- tetragonal InTe, (100) surface, 12.9-Å-thick slab: DFT (r2SCAN) E_vac − E_VBM 5.16 eV